Simulation summary

Zr$_{4}$BN$_{2}$ (space group C2/m, #12), (001) face by r2SCAN meta-GGA (remark: on (001), nearest to Zr) => dissociation barrier of adsorbed H$_{2}$O (r2SCAN) 0.05 eV, r²SCAN transition state energy for dissociative chemisorption of H$_{2}$O -0.962 eV
gamma-Zn$_{8}$Ag$_{5}$, (110) face by r2SCAN meta-GGA (remark: on the AgZn side of (110), O next to Ag and Zn, H to Zn) => dissociation barrier of adsorbed H$_{2}$O (r2SCAN) 0.95 eV, kinetic barrier to dissociative adsorption of H$_{2}$O gas with the r2SCAN meta-GGA 0.67 eV, r2SCAN energy of H$_{2}$O fragments coadsorbed on neighboring sites -0.06 eV, r²SCAN transition state energy for dissociative chemisorption of H$_{2}$O 0.67 eV